amorphous form of InGaZnO$_{4}$, Zn atom (bonded to 4 O; 2.65 Å from the defect) at an O vacancy holding two H (charge +2; as one H on metal and a hydroxyl; the missing O was bonded to 1 Ga and 3 Zn; nearest metals Zn at 1.8 Å, Zn at 1.9 Å, Zn at 2.7 Å, Ga at 3.1 Å and In at 3.4 Å) by LAK on r²SCAN geometries (remark: such values missed their lab check; a learned potential made the glass) -> ⁶⁷Zn NQCC (C_Q) -22.9 MHz